First-principles data

bixbyite indium(III) oxide (space group Ia-3), gallium replacing indium adjacent to nitrogen replacing oxygen, charge +3, spin 1, on the In site with 6 O at a mean 2.19 Å, about C1 symmetry
functional: HSE06
remark: such values missed their lab check; the ground state is unsure; not corrected for spin contamination
zero-field splitting D (spin-spin part only): 32944 MHz
size of the zero-field splitting E (spin-spin part only): 190 MHz